Computed values

rMS-RPBEl gives orthorhombic MoAs₂ [Cmc2₁] (at 3 GPa) a N(E) within ~0.2 eV of EF of 0.170 states/eV per atom.
PET-OMat-S (machine-learned potential) gives MoRhNi2 [P4/mmm] a c44 of 137.2 GPa, a VRH Poisson's ratio of 0.324, a longitudinal sound velocity vl (polycrystalline) of 5.894 km/s, a transverse sound velocity vt of the polycrystalline aggregate of 3.010 km/s and a θD from the mean sound velocity of 429.6 K.
PBEsol gives tetragonal AgYSe₂ [P-42₁m] (remark: doubtful) a static dielectric constant κ of 18.1.
r²SCAN predicts that trigonal PtCdF₆ [P-31c] has a calculated Eg^dir of 2.795 eV.
r²SCAN predicts that monoclinic Mo₃WTa [Cm] (-3.6% biaxial strain in the (001) plane) has an atomic volume of 15.7 Å³/atom.
PBEsol predicts that tetragonal CsO2 [I4/mmm] (+1.2% biaxial strain in the (001) plane) has a frequency of the lowest Γ-point optical mode (negative values denote imaginary frequencies) of 118.1 cm-1.
HLE17 gives Rh2CuAl4 [R-3m] a N(E) within ~0.2 eV of EF of 0.296 states/eV per atom.
HSE06 gives rhombohedral In₂CaGeO₆ [R3] (R3 order with 80% unlike pairs) (remark: doubtful: it includes the strain energy of another functional's geometry) an energy per atom referenced to the R-3-ordered phase with 40% unlike pairs of -17.56 meV atom⁻¹.
rev-vdW-DF2 predicts that LuAgSi [P-62m] has a N(E) within ~0.2 eV of EF of 0.147 states/eV per atom.
optB88-vdW predicts that monoclinic Sn₂ZrS₄Se₂ [C2/m] (+1.5% biaxial strain in the (001) plane) has an energy relative to the unstrained structure of 4.053 meV atom⁻¹ and an average in-plane stress (tensile positive) of 1.602 GPa.
vdW-DF-C09 predicts that trigonal CrV₂S₄Se₂ [P3m1] (+2.25% biaxial strain in the (0001) plane) has a calculated bandgap energy of 0.00 eV.
LDA gives trigonal ScCuSe₂ [P3m1] (remark: doubtful: it includes the strain energy of another functional's geometry) an E_f of -1.12 eV per atom.
GFN1-xTB (tight binding) gives W4TeS7 [R3m] (remark: doubtful: it relaxed to a cell whose proportions differ from the given one's by over 8%) an atomic volume of 17.5 Å³/atom.
PET-OMat-S (machine-learned potential) predicts that Ba2Ag6In [P-3m1] has an atomic volume of 25.9 Å³/atom.
r²SCAN gives Cu6InSn [P-6m2] (on the lattice of Ag6InSn) a reflectivity R(λ = 589 nm) of 73.51 %, an optical constant n at 589 nm of 1.326, an imaginary part of the refractive index at 589 nm of 3.822, an optical constant n at 193 nm of 0.749 and an imaginary part of the refractive index at 193 nm of 1.724.
LDA predicts that tetragonal ZnFe₂Ti [P4/mmm] (on the lattice of TiFe2Cd) (remark: doubtful) has a N(E) within ~0.2 eV of EF of 1.408 states/eV per atom, an average band velocity magnitude at EF of 1.645 10⁵ m/s, a spin polarization around the Fermi energy of -52.44 % and a largest on-site spin moment of 1.971 μB.
MACE-MPA-0 (machine-learned potential) gives trigonal Rh₈HfCd₃ [P3m1] an isotropic shear modulus μ (Hill approximation) of 36.41 GPa, a modulus of elasticity (Hill average) of 101.2 GPa, a c11 of 215.6 GPa, a c12 of 121.5 GPa, a c13 of 111.5 GPa and a c33 of 258.1 GPa.
PET-OMat-S (machine-learned potential) gives rhombohedral Co₃RuY₂ [R-3m] a compression modulus of 108 GPa.
optPBE-vdW predicts that trigonal Co₁₀WNb [P312] (at 3 GPa) has an atomic volume of 11.5 Å³/atom.
PBEsol+SOC predicts that tetragonal Ti₂SrEuO₆ [I-42m] (-1.5% biaxial strain in the (001) plane) has a N(E) within ~0.2 eV of EF of 0.793 states/eV per atom, a largest on-site spin moment of 6.373 μB and a maximum absolute m_orb over all atomic sites of 0.559 μB.
r²SCAN predicts that monoclinic AgLa₄S₇ [C2/m] has an E_f of -2.06 eV per atom.
HSE06 predicts that TiZnIn2 [P4/mmm] has a compression modulus of 93 GPa.
GAM predicts that monoclinic NiLaBaPO₆ [Cm] (remark: doubtful: it includes the strain energy of another functional's geometry) has an E_f of -1.88 eV per atom.
r²SCAN gives orthorhombic Ni₂Sc₂Ge₃ [Cmcm] (-1% biaxial strain in the (001) plane) a calculated bandgap energy of 0.00 eV.
LAK gives triclinic ordered Ir₂Te₁.₂₅S₁.₇₅ [P1] a median optical excitation energy of 2.637 eV.
HSE06 predicts that trigonal AlIn₃Sc₂N₆ [P3m1] (+1.2% biaxial strain in the (0001) plane) has an atomic volume of 11.6 Å³/atom.
WC predicts that tetragonal Co₅V₄Sb₅ [I-4] has an electron effective mass m* of 1.06 m_0.
HSE06 gives monoclinic ZnCuP₂O₇ [C2] a largest on-site spin moment of 0.802 μB.
HSE06+D3(BJ) predicts that C18H12N2S2 [P-1] (at 8 GPa) has a calculated bandgap energy of 0.00 eV.
HSE12s predicts that UAs2 [Pnma] has a net spin moment of 0.67 Bohr magnetons per atom.
r²SCAN predicts that monoclinic SnBePSb [Cc] has an isotropic shear modulus μ (Hill approximation) of 43.55 GPa, a modulus of elasticity (Hill average) of 106.4 GPa, a VRH Poisson's ratio of 0.222, a longitudinal sound velocity vl (polycrystalline) of 4.974 km/s and a transverse sound velocity vt of the polycrystalline aggregate of 2.975 km/s.
r2SCAN+D3(BJ) predicts that rhombohedral ZnSrO₂ [R-3m] (remark: doubtful: it includes the strain energy of another functional's geometry) has an E_f of -2.19 eV per atom.